HSE06 hybrid DFT predicts that PbMgSSe in Pmm2 has a computed bandgap energy of 1.26 eV. HSE06@PBE predicts that tetragonal CaSnZr$_{2}$O$_{6}$ in #123 has a computed min. direct gap of 4.046 eV. PBEsol0 gives trigonal Sr$_{2}$GeMnO$_{6}$ in #164 (under 6 GPa pressure) (remark: not the ground state) a computed bandgap energy of 4.62 eV. SCAN gives monoclinic Sc$_{3}$AlB$_{2}$N$_{6}$ in #8 (under 5 GPa pressure) a computed min. direct gap of 2.132 eV. r2SCAN meta-GGA predicts that orthorhombic Rb$_{4}$Mg$_{3}$NiF$_{12}$ in #65 has a computed E$_{CBM}$ − E$_{VBM}$ over the mesh k-points only (may exceed the true E$_{g}$, taken as 0 if below 0.1 eV) of 2.79 eV. DFT (PBE) predicts that W3MoO12 in P4 (-1.5% biaxial strain in the (001) plane) has a unit-cell parameter a of 5.212 Å, a ρ$_{calc}$ of 6.266 g/cm³, an avg. NN distance r$_{NN}$ of 1.819 Å, a minimum distance from Mo to its nearest neighbors of 1.719 Å and a distance from Mo to its farthest first-shell neighbor of 1.901 Å. DFT-LDA predicts that rhombohedral GaAl$_{5}$N$_{6}$ in #155 has a computed bandgap energy of 2.78 eV. PW91 predicts that tetragonal WMoCuAl$_{5}$ in #123 (+1.6% (001) biaxial strain) has a mean atomic volume of 15.2 Å³ per atom.